Simulation summary

Mg4I5Br3, sheet, +4.5% biaxial strain in its plane by HSE06@PBE => computed minimum vertical band gap 4.707 eV